Calculations on MnBeTe2 (Cm) with PBEsol (remark: not the ground state) yield a net moment of 1.25 μB per atom.